Calculated properties

[AM05] Ag4Au2Mn2Pd3 (space group No. 12), non-spin-polarized: density of states within about 0.4 eV of the Fermi level = 1.538 states/eV per atom